Crystal, Space group, Case, Method, Remark, Result
MgPo, F-43m, -, SOGGA11, without LO-TO splitting, top optical phonon 211 cm-1
cubic Cu₇Si, "Fm3̄m, No. 225", "under uniaxial strain of +1% in the [110] direction, other dimensions fixed", GFN1-xTB (tight binding), -, "energy relative to the unstrained cell 0.517 meV/atom; uniaxial stress, positive in tension 1.115 GPa"
tetragonal CdBeSi₂As₄, "I4̄, No. 82", -, r²SCAN, -, elastic constant C13 54.72 GPa; elastic constant C33 118.4 GPa; elastic constant C44 59.03 GPa; Poisson's ratio (Hill average) 0.245; longitudinal speed of sound in a polycrystal 5.440 km/s; transverse speed of sound in a polycrystal 3.159 km/s
KNa2Au3BiSb, R3m, -, PET-OMat-S+D3(BJ) (machine-learned potential), without LO-TO splitting, top optical phonon 188 cm-1
tetragonal Ni₃Co, "I4/mmm, No. 139", -, RPA@PBEsol, doubtful: it includes the strain energy of another functional's geometry, energy of formation 0.0 eV/atom
tetragonal MnV₃, "P4/mmm, No. 123", -, PET-OMat-S (machine-learned potential), -, lowest optical phonon at the zone centre (negative if imaginary) 174.2 cm⁻¹
tetragonal LiAg₉, "P4/mmm, No. 123", -, GGA-PBEsol, -, volume 16 Å³/atom
rhombohedral B₅P₃AsSb, "R3m, No. 160", -, GGA-PBEsol, doubtful, mean lattice thermal conductivity at 300 K 155.7 W/(m K); lattice thermal conductivity along the c axis at 300 K 49.22 W/(m K); mean lattice thermal conductivity at 300 K with a single isotope of each element 171.6 W/(m K)